DFT results

According to r2SCAN+rVV10, HfCl4 adsorbed on a full inhibitor layer of trimethoxy(phenyl)silane (bound by SiPh(OMe)3 → SiC9H13O3* + ½ H2; 1.3 per nm²), less one molecule per cell, on bare W(110) (1.48 nm² cell) has a shortest distance from the molecule's Cl to the surface's W of 2.53 Å, a shortest distance from the molecule's Hf to the surface's W of 2.75 Å, a height of the precursor's Hf above the undisturbed layer's top heavy atom of -2.9 Å and a net Bader charge of the adsorbed molecule of -0.81 e.
At the HSE06 on r2SCAN geometries level, an O atom (bonded to 2 In, 1 Ga and 1 Zn; 3.55 Å from the defect) at an O vacancy holding one H (charge -1; as H on metal; the missing O was bonded to 2 In and 2 Ga; nearest metals In at 1.5 Å, Zn at 1.7 Å, In at 2.3 Å, Ga at 2.8 Å and Ga at 3.7 Å) in a-InGaZnO (In:Ga:Zn = 4:2:3) (remark: such values missed their lab check; a learned potential made the glass; metals trap two of the electrons, and in HSE06 such forms are almost never as stable as charge +1) shows a quadrupole coupling C_Q of ¹⁷O of 2.17 MHz.
At the transition-state theory on optB88-vdW//r2SCAN+rVV10 level, the reaction MoCl5 → MoCl4* + Cl* at a full inhibitor layer of trimethoxy(propyl)silane (bound by Si(nPr)(OMe)3 → SiC5H13O2* + CH2O* + ½ H2; 2.0 per nm²) on clean (110) surface of molybdenum (surface cell area 1.54 nm², p = 10 Pa) (remark: not checked against measurements; an upper limit; the inhibitors move aside, over an unknown barrier; with estimated vibrations) shows a log10 of the reaction probability per collision (400 °C) of 0.0.
At the RPBE + a wind-force scattering model level, the jump of one solute V atom into a neighboring Cu vacancy in Cu [Fm-3m] (2.53 Å jump with fractional vector 0, 0.5, 0.5) (remark: the same calculation in r2SCAN missed its lab check; the functionals differ widely; not relaxed in its magnetic state) shows an electron-wind coefficient K, the wind's effective charge times the resistivity (negative if pushed along the electron flow) (current along the jump) of -534 μΩ cm.
At the optB88-vdW//rev-vdW-DF2 level, H adatom on Ru(0001) precovered with 9.8 CO per nm² (supercell area of 1.02 nm²) (remark: the same calculation in rev-vdW-DF2 missed its lab check on clean surfaces) shows a formation energy (against H2(g)) of -0.46 eV and a change in adsorption energy from the clean surface (positive if weaker) of 0.09 eV.
At the r2SCAN-D4//ωB97X-D3(BJ) level, the gas-phase dissociative electron attachment e⁻ + V(vinyl)Cl3 → V(vinyl)Cl2⁻ (rearranged) + Cl (remark: not checked against measurements) shows a thermochemical threshold energy at 0 K of 1.60 eV.
According to PBE0-D3(BJ)//ωB97X-D3(BJ), the gas-phase dissociative electron attachment e⁻ + [AlBr3]2 → AlBr3⁻ + AlBr3 (remark: not checked against measurements) has a thermochemical threshold energy at 0 K of -0.32 eV.
According to r2SCAN, a Ga atom (bonded to 4 O; 2.67 Å from the defect) at an O vacancy (charge +2; the missing O was bonded to 2 Ga and 1 Zn; nearest metals Ga at 2.1 Å, Ga at 2.7 Å, Zn at 2.7 Å, Ga at 3.4 Å and Zn at 3.9 Å) in melt-quenched amorphous InGaZnO4 (quench rate 270 K/ps) (remark: such values missed their lab check; a learned potential made the glass) has a quadrupole coupling C_Q of ⁷¹Ga of -23.1 MHz and a field-gradient asymmetry η of 0.88.
At the optB88-vdW//rev-vdW-DF2 level, SiHBr3 adsorbed on Si-terminated Mo3Si(110) (remark: the same calculation in rev-vdW-DF2 missed its lab check on binding energies; some starts fell apart, so it may be short-lived) shows a harmonic free energy of adsorption at 10 Pa (200 °C) of 0.63 eV, a harmonic free energy of adsorption at 10 Pa (300 °C) of 0.88 eV and a harmonic free energy of adsorption at 10 Pa (400 °C) of 1.13 eV.
At the transition-state theory on HSE06-D3(BJ)//r2SCAN+rVV10 level, the reaction In (adatom) + Sb (top layer) → In (top layer) + Sb (adatom) (an adatom's exchange into the top layer) on clean Si(001)-2×1 whose outermost atomic layer is Sb (2.36 nm² supercell) (remark: not checked against measurements; its electronic state is in doubt) shows a log10 of the rate constant of crossing the barrier in s⁻¹ (400 °C) of 2.1, a log10 of the rate constant of crossing the barrier in s⁻¹ (600 °C) of 4.4, a log10 of the rate constant of crossing the barrier in s⁻¹ (800 °C) of 5.7 and a log10 of the rate constant of crossing the barrier in s⁻¹ (1000 °C) of 6.7.
According to HSE06, oxygen vacancy (V_O) in amorphous indium zinc oxide with In:Zn = 5:1 (realization no. 1 of the 174-atom cell, electron chemical potential at the CBM, atomic reference ½O2) (remark: a learned potential made the glass; not checked against measurements) has a lowest formation energy plus long-range migration barrier (charge +2) of 2.35 eV.
At the r2SCAN level, polar orthorhombic (Pca21) ZrO2 with Y on 6.25% of the cation sites and compensating vacancies on 1.56% of the O sites (clamped to the polar phase's (001) plane at -2% biaxial strain, in its own lowest orientation, one quasi-random Zr30Y2O63 cell) (remark: not checked against measurements) shows an energy relative to the polar Pca21 film of -23.3 meV per formula unit.
At the CCSD(T)//ωB97X-D3(BJ) level, ion-pair production in the gas phase (e + IrCl(NH2) → IrCl⁺ + NH2⁻ + e) (remark: not checked against measurements; a ground state's spin is unsure; spin-contaminated) shows a thermochemical threshold energy at 0 K of 11.86 eV.
According to ωB97M-V/SMD//B3LYP-D4, the Ge–H bond-breaking reaction of Ge(SiH3)3–H, a cluster model for SiGe, with OH⁻(aq) (3 additional explicit water molecules, 1 M etchant, direct pathway without adduct formation) (remark: this method missed its lab check; ωB97M-V's barriers for Ge and SiGe are far above those from measured etch rates) has a gas-phase electronic part of the Gibbs energy barrier at 25 °C of 31.5 kJ/mol, a continuum solvation part of the Gibbs energy barrier at 25 °C of 49.7 kJ/mol, a zero-point part of the Gibbs energy barrier at 25 °C of -6.3 kJ/mol, a thermal enthalpy part of the Gibbs energy barrier at 25 °C of 1.3 kJ/mol and an entropic (-TΔS) part of the Gibbs energy barrier at 25 °C of 49.4 kJ/mol.
According to r2SCAN, Si [Fd-3m] (uniaxial tension along [100] superimposed on a constant hydrostatic pressure of 4 GPa, other stress components relaxed, stress and strain relative to the hydrostatic state) has a volume change (at 1% tensile strain) of 0.4 %, a volume change (at 2.5% tensile strain) of 1.0 %, a volume change (at 5% tensile strain) of 2.2 %, a volume change (at 7.5% tensile strain) of 3.4 %, a volume change (at 10% tensile strain) of 4.7 % and a volume change (at 12.5% tensile strain) of 6.0 %.
According to PBEsol ΔSCF on r2SCAN+rVV10 geometries, a surface Co atom (bonded to H and 9 Co, and to Si of the adsorbate; 0.1 Å above the adsorbate-free surface's top heavy atom; one of 4 alike) beside reacted Si2H6 (split into H4Si2 (on Co) and 2 × H (on Co)) on pristine cobalt (0001) substrate (coverage 1.19 × 10¹⁴ cm⁻²) (remark: its lab check passed, but had no case like this; its calibration, in a metal, may not carry over; other products may be lower; about the mean of a spin-split line) has a core-level Co 2p3/2 binding energy (from the Fermi level, calibrated to one measured line) of 778.30 eV.